Calculated properties

Crystal, Space group, Theory, Mean electron mass [electron masses]
PdCa2Se, No. 166, r²SCAN, 0.14
Rb4Cs2OTe2, No. 12, GGA-PBEsol, 0.26